Simulation summary

- single chlorine atom on the (110) face of aluminum: r2SCAN+rVV10 distance to the nearest Al atom (at the easiest hop's saddle) 2.28 Å, height above the clean surface's outermost atom (at the easiest hop's saddle) 2.04 Å, Bader charge (at the easiest hop's saddle) -0.89 e, magnitude of its Hirshfeld spin moment (at the easiest hop's saddle) 0.00 μB